DFT results

formula & symmetry & system & functional & result \\
\hline
AlTaB4 & No. 47 & - & GGA-PBE & lattice constant a 3.035 Å; lattice constant b 3.322 Å; lattice constant c 5.275 Å \\
Pb3C2Ge & P3m1 & B substituting for C (site 2 of 2), 25% B & r²SCAN & lattice constant a 3.938 Å; lattice constant c 10.23 Å; mean distance from the doped site to its 4 nearest neighbours 2.360 Å; change in volume per atom 0.123 % \\
VF4 & - & Sb substitutional on vanadium (Sb_V) in a sheet, 1 in every 4 substituted & DFT-LDA & lattice constant a 4.582 Å; lattice constant b 5.502 Å; height between the outermost atoms 3.079 Å; mean distance from the doped site to its 6 nearest neighbours 1.956 Å; change in area per atom 1.224 % \\
Sn2WNbS8 & No. 8 & - & PBE+D3(BJ) & lattice constant a 12.25 Å; lattice constant b 6.830 Å; lattice constant c 6.243 Å; density 5.218 g/cm³; mean distance to the nearest neighbour 2.442 Å; β of the conventional cell 110.1 ° \\